Calculated properties

We ran HSEsol on Cs₂GeI₂Br₄ (C2/m) and found that its net magnetization is 0.0 μB/atom.
We ran HSE06 on SrP₃ (C2/m) and found that its calculated electronic band gap is 1.0 eV.
We ran HSE06 on Cs2ScAlS4 (C2/c) and found that its net magnetization is 0.0 μB/atom.
We ran PBE on KFeAs2 (P21/m) and found that its V/N is 24 Å3/atom.
We ran HSE06 on LaO(OH) (Pca2₁) and found that its calculated electronic band gap is 5.8 eV.
When Na₅GdO₄ (Pmmn) is calculated with r2SCAN (remark: the magnetic order is undecided), the maximum atomic magnetic moment μ_max is 6.79 Bohr magnetons, the magnetization is 0.50 T and the energy change from FM to the most stable non-FM ordering is 0.0 meV per magnetic atom.
When Be3OF4 (Amm2) is calculated with r2SCAN, of the electrons alone, at long wavelengths, the index of refraction (n) is 1.429 and the optical birefringence is 0.007.
When Rb₂CdBr₂F₂ (I4/mmm) is calculated with an optimally tuned hybrid (PBE-based), the tuned short-range Hartree–Fock exchange fraction is 49.3 % and the spread Ω of the Wannier function used in the optimal tuning is 1.98 Å².